Simulation summary

hybrid DFT (HSE06) run on C3N6Pr2 (C2/m) (remark: 4f levels left out) finished: calculated E_g = 3.57 eV